{"compound": "Cd4SSeTe2", "space_group": "P3m1", "method": "MACE-MPA-0 (machine-learned potential)", "remark": "without LO-TO splitting", "highest phonon wavenumber at q = 0 (without LO–TO splitting) [1/cm]": 245}